compound & space group & system & theory & lowest optical phonon frequency at Γ (imaginary shown as negative) [cm-1] \\
\hline
wurtzite aluminum arsenide & - & +3% (0001) biaxial strain & CHGNet 0.3.0 (machine-learned potential) & 25.26 \\
Ni$_{4}$AuCuSn$_{2}$ & R-3m, no. 166 & - & PBE & 70.52 \\
LaFeSi & P4/nmm & - & r²SCAN & 95.04 \\
Ga$_{3}$AlAs$_{4}$ & Pmm2, no. 25 & +2% (100) biaxial strain & GFN1-xTB (tight binding) & 57.77 \\